Simulation summary

With r2SCAN, we obtain for Li3Ga2 (R-3m) (on the lattice of Li3Al2) a density of states within about 0.2 eV of the Fermi level of 0.187 states/eV per atom.
With PBEsol, we obtain for Mo6RuNi (Pm-3, No. 200) (under uniaxial strain of -4.5% in the [001] direction) a density of states within about 0.2 eV of the Fermi level of 1.227 states/eV per atom, an energy relative to the unstrained cell of 44.01 meV/atom and a uniaxial stress, positive in tension of -22.15 GPa.
With SCAN, we obtain for ordered Ta0.5Nb0.5N (P3m1, No. 156) a density of states within about 0.2 eV of the Fermi level of 0.230 states/eV per atom and a mean Fermi velocity of 3.455 10⁵ m/s.
Calculations on Li2PtSb (F-43m, No. 216) (lattice fixed to that of Li2PtGa) with LDA yield a density of states within about 0.2 eV of the Fermi level of 0.243 states/eV per atom and a mean Fermi velocity of 9.459 10⁵ m/s.
Calculations on ScAu2 (I4/mmm, No. 139) with PBE yield a density of states within about 0.2 eV of the Fermi level of 0.355 states/eV per atom and a mean Fermi velocity of 5.734 10⁵ m/s.
With r2SCAN+SOC, we obtain for TiPd4AuZn2 (R-3m, No. 166) a density of states within about 0.2 eV of the Fermi level of 0.563 states/eV per atom.
Calculations on Ti3CoPd2Ge3 (Amm2, No. 38) with PBEsol yield a density of states within about 0.2 eV of the Fermi level of 0.772 states/eV per atom.
With PW91, we obtain for Cd2AsI (P3m1, No. 156) a density of states within about 0.2 eV of the Fermi level of 0.150 states/eV per atom and a mean Fermi velocity of 4.079 10⁵ m/s.
Calculations on Pd3Al (Pm-3m, No. 221) (lattice fixed to that of Ni3Al) with PBEsol yield a density of states within about 0.2 eV of the Fermi level of 0.594 states/eV per atom and a mean Fermi velocity of 4.552 10⁵ m/s.
Calculations on GeSe2 (P-3m1, No. 164) with LDA yield a density of states within about 0.2 eV of the Fermi level of 0.329 states/eV per atom.
With LDA, we obtain for TiCu (P-6m2) (-2.4% biaxial strain in the (0001) plane, other dimensions held) a density of states within about 0.2 eV of the Fermi level of 0.861 states/eV per atom and a mean Fermi velocity of 3.438 10⁵ m/s.
Calculations on ordered Sn0.5Si1.5GeC (Pmm2, No. 25) with PBE yield a density of states within about 0.2 eV of the Fermi level of 0.251 states/eV per atom.
Calculations on La2ScCoO6 (P4/mmm, No. 123) (under 3 GPa pressure) with revPBE yield a density of states within about 0.2 eV of the Fermi level of 0.376 states/eV per atom, a spin polarisation near the Fermi level of -82.02 % and a largest spin moment on one atom of 1.119 μB.
Calculations on Au3Cd (Pm-3m, No. 221) with PBE yield a density of states within about 0.2 eV of the Fermi level of 0.318 states/eV per atom.
With LDA, we obtain for Zr3N2 (R-3m, No. 166) a density of states within about 0.2 eV of the Fermi level of 0.555 states/eV per atom.
Calculations on CuBiTe2 (R-3m) (at 3 GPa) with PBEsol yield a density of states within about 0.2 eV of the Fermi level of 0.355 states/eV per atom and a mean Fermi velocity of 7.622 10⁵ m/s.
Calculations on CrFeSe2 (P-4m2) with LDA yield a density of states within about 0.2 eV of the Fermi level of 0.636 states/eV per atom, a mean Fermi velocity of 2.403 10⁵ m/s, a spin polarisation near the Fermi level of -5.71 % and a largest spin moment on one atom of 1.514 μB.
Calculations on CrZrCN (R3m) (-0.5% biaxial strain in the (0001) plane) with r2SCAN+rVV10 (remark: not the ground state) yield a density of states within about 0.2 eV of the Fermi level of 0.259 states/eV per atom, a mean Fermi velocity of 4.026 10⁵ m/s, a spin polarisation near the Fermi level of 53.74 % and a largest spin moment on one atom of 2.748 μB.
Calculations on a two-dimensional (2D) nanosheet of TaSnSe4 with PBEsol yield a density of states within about 0.2 eV of the Fermi level of 0.421 states/eV per atom.
Calculations on VBC (P-6m2) (+1.2% biaxial strain in the (11-20) plane) with r2SCAN yield a density of states within about 0.2 eV of the Fermi level of 0.568 states/eV per atom and a mean Fermi velocity of 4.268 10⁵ m/s.
Calculations on 1T-TiTe2 (P-3m1, No. 164) (+3% (0001) biaxial strain, out-of-plane dimension fixed) with PBE+D3(BJ) yield a density of states within about 0.2 eV of the Fermi level of 0.476 states/eV per atom, a mean Fermi velocity of 3.979 10⁵ m/s, an energy relative to the unstrained cell of 15.11 meV/atom and a mean in-plane stress, positive in tension of 2.964 GPa.
Calculations on Ni (Im-3m) (at 4.5 GPa) with PBEsol (remark: doubtful) yield a density of states within about 0.2 eV of the Fermi level of 1.805 states/eV per atom and a spin polarisation near the Fermi level of -49.75 %.
Calculations on CoAg2Al (P3m1, No. 156) (under 5 GPa pressure) with PBEsol yield a density of states within about 0.2 eV of the Fermi level of 0.627 states/eV per atom and a mean Fermi velocity of 4.022 10⁵ m/s.
Calculations on FeCoNi (I4mm, No. 107) (biaxial ε_∥ = +2%, (100) plane) with LDA yield a density of states within about 0.2 eV of the Fermi level of 1.239 states/eV per atom, a mean Fermi velocity of 2.462 10⁵ m/s, a spin polarisation near the Fermi level of -65.76 % and a largest spin moment on one atom of 2.502 μB.